We ran GGA-PBEsol on HfO₂ (T phase, P42/nmc symmetry) (epitaxially strained to the (101) plane of the polar phase at +1% biaxial strain, in its own lowest-energy orientation) (remark: not checked against measurements) and found that its mean electronic dielectric constant is 5.17.
We ran CCSD(T)//PBE0-D3(BJ) on the gas-phase reaction Al(nPr)Cl2 → AlHCl2 + propene (remark: the same calculation in ωB97M-V missed its lab check) and found that its one-step enthalpy of the transition state relative to the reactants at 298 K is 139.7 kJ/mol.
We ran ωB97M-V/C-PCM//B3LYP-D4 on the aqueous reaction Si(NH₂)₂F-NHSiH₃ + HF + CH3COOH (Si–N cleavage, silicon nitride cluster model) (associative reaction path, 1 M etchant as a preformed complex, 3 added explicit waters) (remark: this method missed its lab check) and found that its ΔG(TS5) vs. separated reactants (H transfer, 25 °C) is -73.4 kJ/mol, its Gibbs free energy of the fifth intermediate (adduct) relative to the separated reactants at 25 °C is -91.1 kJ/mol, its ΔG(TS6, Si–N cleavage) vs. separated reactants at 25 °C is -66.2 kJ/mol and its relative Gibbs energy of the post-reaction complex (25 °C, separated reactants as zero) is -84.4 kJ/mol.
We ran harmonic transition-state theory on optB88-vdW//rev-vdW-DF2 on c-[C(CH₂CH₃)(O)CHCHCHCH]* + O* → c-[C(CH₂CH₃)(O)CCHCHCH]* + OH* on Ru(101̄5) (remark: the same calculation in rev-vdW-DF2 missed its lab check on barriers) and found that its log10 k_fwd (s⁻¹ per site, unit coverages) at 200 °C is -2.9, its log10 k_fwd (s⁻¹ per site, unit coverages) at 300 °C is -0.1, its log10 k_fwd (s⁻¹ per site, unit coverages) at 400 °C is 1.9 and its log₁₀(k_−1/s⁻¹), reverse step, per site with θ = 1 for each reacting adsorbate, T = 300 °C is 2.3.
We ran rev-vdW-DF2 on the reaction Ni(PF3)4(g) + SiHCl3(g) + H2(g) → NiSi(s) + 4 PF3(g) + 3 HCl(g) (remark: this method missed its lab check, putting depositions too far uphill) and found that its ΔE_el for the reaction is 3.12 eV, its Δ_rG at 200 °C, p_i = 1 bar for every gas is -0.05 eV, its Δ_rG at 300 °C, p_i = 1 bar for every gas is -0.65 eV and its Δ_rG at 400 °C, p_i = 1 bar for every gas is -1.24 eV.
We ran HSE06 on r2SCAN geometries on an O atom (neighbours Zn at 1.89 Å (which has 4 O), Zn at 1.98 Å (3 O), Zn at 2.05 Å (4 O), Zn at 2.27 Å (4 O); 2.54 Å from the defect) at an O vacancy holding two H (charge 0; as two H on metals; the missing O was bonded to 1 In and 3 Zn; nearest metals Zn at 1.8 Å, In at 2.1 Å, Zn at 2.1 Å, Zn at 2.6 Å and Zn at 3.5 Å) in amorphous In-Ga-Zn oxide (In:Ga:Zn = 1:1:2) (remark: such values missed their lab check; a learned potential made the glass) and found that its ¹⁷O quadrupole coupling C_Q (eQV_zz/h) is 1.85 MHz and its electric field gradient asymmetry parameter is 0.43.
When a Zn atom (bonded to 3 O and 1 H; to 4 O without the defect; 1.98 Å from the defect) at an O vacancy holding two H (charge +2; as one H on metal and a hydroxyl; the missing O was bonded to 1 In and 3 Zn; nearest metals Zn at 1.9 Å, Zn at 2.2 Å, In at 2.3 Å, Zn at 2.8 Å and Zn at 3.1 Å) in amorphous indium zinc oxide with an atomic In:Zn ratio of 1:5 is calculated with LAK on r2SCAN geometries (remark: such values missed their lab check; a learned potential made the glass), the ⁶⁷Zn quadrupolar coupling constant C_Q is 37.4 MHz.
We ran PBEsol (partly with r2SCAN force constants) + T-matrix and Boltzmann transport on S on As's site in zinc-blende AlAs (F-43m) (charge +1, no free-carrier scattering, 1e20 defects/cm³, 300 K, relaxation-time approximation) (remark: the same calculation in r2SCAN missed its lab check on dopants that give free carriers; the defect's scattering is probably a little low) and found that its frequency at which the cumulative κ_L reaches 50% of its total is 1.6 THz and its phonon mean free path Λ corresponding to a normalized cumulative thermal conductivity of 50% is 470 nm.